Calculated properties

CoCu₄Ni₃ (space group No. 160) | r²SCAN | formation energy per atom 0.05 eV atom⁻¹
AsB₁₀N₈P (space group No. 21) | SG4 | formation energy per atom -0.71 eV atom⁻¹
carbon nitride imide (HC₂N₃), (110) facet, 11.6 Å film | TASK | VBM depth below vacuum 6.67 eV
Au₂Ba₅Rh (space group No. 55), (100) facet, 9.0 Å film | PBEsol | WF 2.34 eV
Al₃CuFe₂, (110) film, about 8 Å thick | PBEsol | unit-cell edge length a 4.100 Å | cell length b 8.476 Å | mean nearest-neighbour distance 2.464 Å | thickness excluding van der Waals radii 6.437 Å
H₄Li₃Rh (space group No. 63), Pt_Rh center, 1 in 8 | r²SCAN+rVV10 | ΔE_sub -0.16 eV
InNp₂Rh₂ (space group No. 127), (100) facet, 3.7 Å film | r²SCAN | WF 2.91 eV
MgVO3 (space group Cmcm), Al substituting for V, 1 in 8 | MVS | M_tot per cell 6.001 Bohr magnetons | largest atomic spin magnetic moment 0.956 Bohr magnetons
Sr2Rh4Sn3Bi (space group P-4m2) | HLE17 | DOS within ~0.4 eV of EF 0.591 states/eV per atom
AgAlLaY (space group No. 216), (110) facet, 5.2 Å film | MS-PBEl (remark: doubtful: it includes the strain energy of another functional's geometry) | surface energy 0.89 J m-2
AlGaSc (space group No. 187), Zn_Ga center, 1 in 12 | HSE06 | DOS within ~0.4 eV of EF 0.289 states/eV per atom
Cu₃In₂Pd₄ (space group No. 12), (100) facet, 8.0 Å film | LDA | DOS within ~0.2 eV of EF 0.462 states/eV per atom